compound & case & functional & remark & per-bond log_10(k_TST/L mol⁻¹ s⁻¹) at 25 °C in the dilute limit \\
\hline
hydrolytic cleavage of the Si-O linkage of Si(CH2NH2)(OH)2-OSiH3 by water, assisted by H3PO4(aq) (cluster model, low-k film or silane monolayer) & plus 3 explicit H2O, etchant conc. 1 M, proceeding associatively & ωB97M-V/SMD//B3LYP-D4 & this method missed its lab check & 9.4 \\